Calculated properties

| Compound | Case | Theory | Vibration angle of the defect's P atom with respect to the c-axis [deg] |
|---|---|---|---|
| hafnon (HfSiO4) | P on the Si site adjacent to F on the O site, charge -4, C1 symmetry, local vibrational mode: the highest of 3, mainly a stretch of O-P, in a phonon gap | r²SCAN | 76 |